| Crystal | System | Method | r_min(W-W) within the cluster [Å] | Distance to the nearest surface O atom [Å] | Cluster charge by Bader (QTAIM) partitioning [e] | Σm_Hirshfeld over the cluster atoms (spin only) [μB] | Binding energy of the cluster to the surface, relative to the free cluster in the same frozen geometry (positive if bound) [eV] |
|---|---|---|---|---|---|---|---|
| W5 cluster adsorbed on clean alpha-Al2O3(0001) | minimum-energy piled-up or vertical arrangement | r²SCAN+rVV10 | 2.29 | 2.11 | 0.34 | 1.7 | 7.28 |
| clean m-HfO2(-111) surface with an adsorbed W_5 cluster | most favorable lying-down configuration | r²SCAN+rVV10 | 2.30 | 2.02 | 0.89 | 0.2 | 9.70 |